hexagonal Y$_3$Mg$_3$PdPtCu (P-6); DFT (r2SCAN); L* value 83; CIELAB a* (+ red, − green) -2; CIELAB yellow-blue coordinate b* 9; CIELAB chroma 9